* Ag1 Au3 Mg2 Zn10 [Cm, monoclinic]: r2SCAN meta-GGA ⟨d_NN⟩ (Ag site, 11-fold coordination) 2.767 Å